Within DFT-LDA, trigonal CuSbPCl (space group P3m1) ((0001)-plane biaxial strain: -1.5%) is found to have an E_strain of 2.935 meV/atom and an average in-plane normal stress (+ tensile, − compressive) of -1.531 GPa.
Within PET-OMat-S (machine-learned potential), rhombohedral In3GaP4 (space group R3m) is found to have a V/N of 25.1 Å³/atom.
Within HSE06@PBE, rhombohedral Ge3Si3N8 (space group R3) ((0001)-plane biaxial strain: +1%) is found to have a calculated band gap of 4.03 eV.
Within SevenNet-l3i5 (machine-learned potential), orthorhombic NiCuSn8 (space group C222) is found to have a compression modulus of 50 GPa.
orthorhombic SiGe3O8 (space group Immm) ((001)-plane biaxial strain: -3%) was studied in rigid-ion Morse (force field), where its E_strain equals 37.19 meV/atom and its average in-plane normal stress (+ tensile, − compressive) equals -22.94 GPa.
tetragonal MoO2 (-1% strain applied along the [110] axis) was studied in GGA-PBE, where its calculated band gap equals 0.00 eV.
Within PET-MAD-S 1.6 (machine-learned potential), L12 TaRh3 is found to have a longitudinal sound speed in the polycrystalline material of 5.538 km/s, an isotropic aggregate V_S of 3.195 km/s and a Θ_D (elastic) of 433.4 K.
InAlPSb (space group P3m1) was studied in r2SCAN meta-GGA, where its V/N equals 27.5 Å³/atom.
Within SevenNet-0 (machine-learned potential), CdMgS2 (space group R3m) (+1.5% biaxial strain in the (0001) plane) is found to have a V/N of 25.0 Å³/atom.
Within GGA-PBEsol, monoclinic InAlN2 (space group Cm) ((001)-plane biaxial strain: +0.8%) is found to have a minimum optical phonon frequency ω_min at the Γ point (imaginary modes negative) of 91.57 cm-1.
Within GGA-PBE, cubic K3Sb (space group Fm-3m) (remark: without LO-TO splitting) is found to have a highest-frequency Γ mode without LO–TO splitting of 112 cm-1.
Within PBE+D3(BJ), trigonal Cd6S5Se (space group P3m1) is found to have an effective mass of electrons of 0.10 m_0.